AlInZn3O6 (R3m), neutral oxygen self-interstitial (O(i)), 33-atom cell, from the pure elements; GGA-PBEsol; formation energy: 1.70 eV
Mg3S2Se (I-4m2), neutral magnesium self-interstitial (Mg(i)), 30-atom cell, from the pure elements; GGA-PBEsol; formation energy: 2.89 eV
TaSi2 (P3212), neutral silicon vacancy defect (Vac(Si)), 27-atom cell, Si-rich; GGA-PBE; formation energy: 2.13 eV
TaNb2N3 (P-6m2), neutral Nb-on-Ta antisite, 24-atom cell, from the pure elements; TPSS (remark: doubtful: it includes the strain energy of another functional's geometry); formation energy: -0.07 eV
Li3NaH4 (Pm-3m), neutral sodium vacancy defect (Vac(Na)), 32-atom cell, from the pure elements; PBE+D3(BJ) (remark: doubtful: it includes the strain energy of another functional's geometry); formation energy: 3.38 eV
Cu7InO4 (P2/m), neutral oxygen vacancy defect (Vac(O)) (3-fold site), 24-atom cell, from the pure elements; GGA-PBEsol (remark: doubtful); formation energy: 2.35 eV
AlGaSb2 (Cm), neutral antimony self-interstitial (Sb(i)), 36-atom cell, from the pure elements; PET-MAD-S 1.6 (machine-learned potential); formation energy: 2.89 eV
SnSi2Ge3 (P3m1), neutral H interstitial, 48-atom cell, from the pure elements; MS2 (remark: doubtful: it includes the strain energy of another functional's geometry); formation energy: 0.94 eV